First-principles data

We ran PBE+D3(BJ) on a two-dimensional structure of rhombohedral BiSbSTe2 [R3m] (3-layer stack) (remark: doubtful) and found that its valence band maximum below the vacuum level is 4.07 eV.
We ran DFT (PBE) on trigonal Au-Cu-Sn compound AuCuSn2(10-10) [P-3m1] (7.5 Å thin film) and found that its mean nearest-neighbour (NN) spacing is 2.677 Å, its vertical distance between the film's topmost and bottommost nuclei is 5.691 Å and its shortest interatomic distance is 2.659 Å.
When the (11-20) surface of SiWN2 [P3m1] (4.3 Å film) is calculated with MACE-MPA-0 (machine-learned potential), the E_surf is 1.94 J m⁻².
Experiment gives Ni (Fm-3m) a bulk modulus of 190 GPa (polycrystal, 300 K). When Ni is calculated with DFT (PBEsol), the compression modulus is 230 GPa.
When a substitutional tin impurity at the aluminum site (SnAl) (next to 2 As and 2 P) in orthorhombic Al3PAs2 [Imm2] (site fraction 1/15) is calculated with DFT (PBE) (remark: doubtful), the substitutional energy is 1.78 eV.
We ran DFT (PBE) on the (100) surface of Ti2GeSi3 [C2] (6.3 Å film) and found that its work function is 4.22 eV.
We ran mBJ on a substitutional antimony impurity at the magnesium site (SbMg) in magnesium oxide MgO (site fraction 1/16) and found that its total spin moment per cell is 1 Bohr magnetons and its maximum local spin moment is 0.284 Bohr magnetons.
When rhombohedral Si4C(11-20) [R3m] (7.0 Å thin film) is calculated with DFT (r2SCAN), the E_surf is 1.03 J m⁻².
We ran HSE06@PBE on orthorhombic yttrium gallium aluminum nitride YGa2AlN4 [Cmm2] (remark: doubtful: the step to a band edge, which was taken from another method's bands, may not hold here) and found that its calculated band gap is 2.70 eV.
We ran PET-OMAD-S (machine-learned potential) on PbSnSSe [R3m] and found that its formation enthalpy is -0.49 eV/atom.
When tetragonal MoGeSi(110) [I4mm] (11.6 Å thin film) is calculated with DFT (PBE), the electronic DOS in a window of about ±0.2 eV centered on the Fermi energy is 0.556 states/eV per atom.
When orthorhombic vanadium tungsten nitride VWN2(100) [Imm2] (5.7 Å thin film) is calculated with SevenNet-0 (machine-learned potential), the E_surf is 1.76 J m⁻².